Simulation summary

| compound | case | functional | remark | result |
|---|---|---|---|---|
| a-SiO<sub>2</sub> (4.1 OH/nm²) | reaction O-[C8H11O2Si]* + Ru(EtCp)2 → O-Ru(EtCp)* + [C8H11O2Si]EtCp (Ru(EtCp)2 = bis(ethylcyclopentadienyl)ruthenium) at a full inhibitor layer of trimethoxy(phenyl)silane (bound by SiPh(OMe)3 + H* → SiC8H11O2* + CH4O; 2.1 per nm²), 1.45 nm² cell | rev-vdW-DF2//r²SCAN+rVV10 | not checked against measurements; one patch of a glass that a learned potential made; the slab has a lower form | ΔE<sub>r</sub> for forming the adsorbed products from the non-interacting reactants 2.12 eV |
| CH<sub>3</sub>OH* + O* -> CH<sub>3</sub>O* + OH* on Ru (0001) | - | optB88-vdW//rev-vdW-DF2 | not checked against measurements | ΔE<sub>rxn</sub> (species adsorbed separately) 0.05 eV |
| bare Mo(110) surface | reaction MoCl5 → MoCl4* + Cl*, 1.12 nm² cell | r²SCAN+rVV10 | not checked against measurements | ΔE<sub>r</sub> for forming the adsorbed products from the non-interacting reactants -7.56 eV |
| the reaction AlCpCl* → AlCl* + (Cp)* on Al/Co-terminated CoAl(110) | - | r²SCAN+rVV10//rev-vdW-DF2 | this method puts whole depositions too far uphill; the slab's lower magnetic state isn't used | ΔE<sub>rxn</sub> (species adsorbed separately) 0.28 eV |
| Si(100)-(2×1) surface with every surface dimer terminated by one Cl per atom | etch step (*Ge)SiCl3 + HCl(g) → *GeH + SiCl4(g) (HCl breaking the last Si-Ge back bond; once the site has reacted with 2 Cl2; Ge in place of two of the site's Si neighbours), 1.18 nm² cell | rev-vdW-DF2//r²SCAN+rVV10 | not checked against measurements; includes the strain of a crowded layer; other bonds change too | energy of reaction between the separated reactants and the separated products -2.43 eV; E(adsorbed products) − E(separated reactants) -2.76 eV; reaction energy of the product desorption step 0.33 eV |
| the reaction Ta(CH3O)4* → Ta(CH3O)3* + CH3O* on Al-terminated Al3Ta(110) | - | optB88-vdW//rev-vdW-DF2 | this method puts whole depositions too far uphill | ΔE<sub>rxn</sub> (species adsorbed separately) 0.36 eV |
| reaction Ir(CH<sub>2</sub>CHCH<sub>2</sub>)* + H* → Ir* + CH<sub>3</sub>CHCH<sub>2</sub>* on Ir(211) | - | RPBE//rev-vdW-DF2 | this method puts whole depositions too far uphill | ΔE<sub>rxn</sub> (species adsorbed separately) 0.59 eV |
| a-SiCN:H (39 at.% H, Si<sub>36</sub>N<sub>22</sub>C<sub>28</sub>H<sub>54</sub>) | reaction Si-H + H2O → Si-OH + H2 of one molecule with one Si-H bond, at one 1.48 Å bond picked for a low product, with the attacked Si bonded to 2 H, 1 N and 1 C, and the leaving H to 1 Si | r²SCAN+rVV10 | this method missed its lab check on reaction energies; the glass is a bond-switching model | energy change on reaction (starting from the free gas and the empty glass, by-product lost to the gas phase, negative if energetically favoured) -1.28 eV |